Simulation summary

formula  symmetry  system  theory  remark  result  measured
IrTiO4  Cmmm  Cl_O (next to 1 Ir and 2 Ti), 1 of 16 replaced  GGA-PBE  -  lattice parameter along the a axis 6.627 Å; lattice parameter b 6.445 Å; unit-cell edge length c 3.140 Å; average distance from the dopant site to its 3 nearest neighbors 2.364 Å; relative change in volume per atom 3.356 %  -
Si5C3  Pm  -  r²SCAN  -  lattice parameter along the a axis 5.736 Å; lattice parameter b 3.159 Å; unit-cell edge length c 5.898 Å  -
NbO2  I41/a  Ta_Nb, 1 of 8 replaced  GGA-PBE  -  lattice parameter along the a axis 9.715 Å; unit-cell edge length c 6.044 Å; average distance from the dopant site to its 6 nearest neighbors 2.042 Å; relative change in volume per atom 0.056 %  -
ordered Hf0.25Zr0.75N  P-6m2  -  GGA-PBEsol  -  lattice parameter along the a axis 3.154 Å; unit-cell edge length c 10.85 Å; density 9.031 g/cm^3; mean NN distance 2.266 Å; shortest interatomic distance d_min 2.256 Å  -
ordered CoGe0.25Si0.75  R3  Sn_Ge, 1 of 4 replaced  GGA-PBE  -  lattice parameter along the a axis 6.352 Å; unit-cell edge length c 7.892 Å; average distance from the dopant site to its 13 nearest neighbors 2.662 Å; relative change in volume per atom 2.081 %  -
Zr3TiO8  Fmm2  N substituting for O (3-fold site), 1 in 16  r²SCAN  -  lattice parameter along the a axis 7.493 Å; lattice parameter b 6.880 Å; unit-cell edge length c 10.52 Å; average distance from the dopant site to its 3 nearest neighbors 2.183 Å; relative change in volume per atom 1.443 %  -
Ru  Fm-3m  -  GGA-PBEsol  -  lattice parameter along the a axis 3.771 Å; density 12.52 g/cm^3; mean NN distance 2.666 Å; shortest interatomic distance d_min 2.666 Å  Ru (close-packed hexagonal, P63/mmc): density 12.37 g/cm³ (298 K)
wurtzite MgTe  -  As_Te, 1 of 18 replaced  r²SCAN  -  lattice parameter along the a axis 4.543 Å; unit-cell edge length c 7.468 Å; average distance from the dopant site to its 4 nearest neighbors 2.622 Å; relative change in volume per atom -1.068 %  -
AlYScN3  P3m1  -  GGA-PBEsol  -  lattice parameter along the a axis 3.180 Å; unit-cell edge length c 7.705 Å; density 4.992 g/cm^3; mean NN distance 2.210 Å; mean nearest-neighbour (NN) distance of yttrium for a coordination number of 6 2.340 Å  -
Ti2CN  P4/mmm  -  GGA-PBEsol  -  lattice parameter along the a axis 3.004 Å; unit-cell edge length c 4.246 Å  -
ordered Hf1.5Zr0.5NbN3  P3m1  O_N (site 2 of 6), 1 of 18 replaced  GGA-PBE  -  lattice parameter along the a axis 3.196 Å; unit-cell edge length c 15.57 Å; average distance from the dopant site to its 6 nearest neighbors 2.350 Å; relative change in volume per atom 0.296 %  -
trigonal Te  P3221  Bi substituting for Te, 1 in 27  PBE+D3(BJ)  doubtful: the k-mesh, or the interpolation on it, may be too coarse  lattice parameter along the a axis 4.344 Å; unit-cell edge length c 6.051 Å; average distance from the dopant site to its 2 nearest neighbors 3.021 Å; relative change in volume per atom 0.387 %  -